- monoclinic HfO2 (P21/c), C on O's site next to Sr on Hf's site, charge -2, at a 3-fold site of O, C1 symmetry: PBEsol at r²SCAN's lattice bond length r(C–O) in the defect centre 1.600 angstrom